At the optB88-vdW//rev-vdW-DF2 level, Al/Rh-terminated RhAl(110) with an adlayer of C atoms (cell cross-section 1.01 nm^2) (remark: not checked against measurements; the surface itself rearranges; may be far too high, as forms that rebuild the surface were set aside) shows an average formation energy per adsorbed species at 9.9 per square nanometre, relative to CH4 and H2 in the gas phase of 3.33 eV.

At the HSE06 hybrid DFT level, the vacancy-hydrogen pair (V(O)–H(i)) in corundum (Al2O3) (charge 0, spin 1/2, about C1 symmetry, nucleus: H with 2 Al at 1.65 to 1.81 Å, part of the defect, 2.26 Å from the atom with the most spin) (remark: this charge is never the stable one) shows a weakest principal component of the ¹H hyperfine interaction of 28.2 MHz, a ¹H A-tensor principal component of second-largest magnitude of 30.5 MHz and a largest-magnitude principal value of the ¹H hyperfine tensor of 91.1 MHz.

At the LAK + Boltzmann transport with a constant mean free path level, BaAg2Ge2 (I4/mmm) (r2SCAN structure) (remark: the same calculation in r2SCAN missed its lab check) shows a low-field Hall coefficient R0 for H ∥ a at T = 295 K of 0.466 ×10⁻¹⁰ m³/C, an initial slope dρ_H/dB of the ordinary Hall resistivity at 295 K for B ∥ c (negative if electron-like) of -0.007 ×10⁻¹⁰ m³/C and an ordinary RH at 295 K (low-field limit, directional average, negative if electron-like) of 0.309 ×10⁻¹⁰ m³/C.

At the a collision-limit estimate on ωB97M(2)//PBE0-D3(BJ) level, the gas-phase reaction ZnCl2(py) → ZnCl2 + pyridine (py: pyridine) (remark: not checked against measurements) shows a log10 of the upper-bound first-order rate constant (s⁻¹) in the high-pressure limit at 200 °C of 5.3, a log10 of the upper-bound first-order rate constant (s⁻¹) in the high-pressure limit at 300 °C of 7.4 and a log10 of the upper-bound first-order rate constant (s⁻¹) in the high-pressure limit at 400 °C of 8.9.

According to RPBE//r²SCAN+rVV10, the reaction Cl* → Cl(g) (desorption of a radical) at a surface C atom on 4H-polytype SiC(000-1) otherwise covered by H (C-H at a neighbouring site, 0.98 nm² periodic surface cell) (remark: not checked against measurements) has a ΔE_des of 3.22 eV.

According to PBE0-D3(BJ)/SMD//B3LYP-D4, Si-N bond scission by aqueous H3PO4 in Si(NH2)F2-N(SiH3)2 (a model cluster for Si3N4) (with 3 extra explicit water molecules and 1 M etchant, via an associative route other than the lowest route identified) (remark: this method missed its lab check; ωB97M-V's Si-N barriers are far below those from measured etch rates) has an overall free-energy barrier ΔG‡ (25 °C, largest climb from the reactants or any earlier minimum) of 52.5 kJ mol⁻¹.

At the r²SCAN-D4//ωB97X-D3(BJ) level, the gas-phase dissociative ionization e⁻ + ScH(vinyl)2 → Sc(vinyl)2⁺ + H + 2 e⁻ (remark: not checked against measurements) shows a thermodynamic energy threshold E_thr at 0 K of 8.56 eV.

According to r2SCAN meta-GGA, Si substituting for Ti at the (011) twin boundary in C54 TiSi2 (3.53 solute atoms per nm², with a the shortest axis and c the longest) has a min. Si-Si interatomic distance, d_min of 2.45 angstrom, a minimum Si-Ti distance of 2.87 angstrom, a Bader charge on the silicon solute of -0.10 e and a GB expansion along the plane normal, referenced to the clean GB of 0.11 angstrom.

At the GGA-PBEsol level, Pt ad-cluster of 5 atoms on Ru(0001) (best structure from the search, no reaction with the substrate) (remark: the same calculation in r2SCAN+rVV10 missed its lab check; a larger cell may hold a lower, longer shape; the program warned about an electronic state) shows a cluster binding energy per atom with respect to atoms in vacuum (> 0 if bound) of 6.24 eV.

According to r²SCAN+rVV10, an anatase TiO2 supercell of 8 formula units with 2 Al and 1 Mo substituting for Ti (most stable arrangement identified, cell fully relaxed at 0 GPa) (remark: this method missed its lab check; these methods wrongly put other TiO2 phases below rutile) has an E_rel (rutile reference) of 15.8 meV per formula unit.

At the PBE0-D3(BJ)/SMD//B3LYP-D4 level, the aqueous cleavage of the Si-O bond of SiF2-O in the ring SiF2O(SiH2O)4 (a cluster model of SiO2) by H3PO4 (3 additional explicit water molecules, 1 M etchant, associative mechanism) (remark: this method missed its lab check) shows an overall free-energy barrier ΔG‡ (25 °C, largest climb from the reactants or any earlier minimum) of 49.8 kJ mol⁻¹ and a log10(k_Eyring/s⁻¹) per bond at 25 °C with 1 mol/L etchant of 4.1.

According to DD-PBE0 on HSE06 geometries, cobalt on the gallium site (CoGa) in β-Ga2O3 (#12) (charge +1, spin 1/2, on the Ga site with 6 O at a mean 2.00 Å, about Cs symmetry, nucleus: O with 1 Co at 1.84 Å and 2 Ga at 1.88 Å, 1.84 Å from the atom with the most spin) has a Fermi contact hyperfine coupling a_iso of ¹⁷O of -8.23 MHz, an axial component of the ¹⁷O hyperfine tensor, (A∥ − A_iso)/2 of -16.4 MHz, a quadrupolar coupling constant χ of oxygen-17 of 6.45 MHz and a local spin population from Voronoi analysis of 0.059 electrons.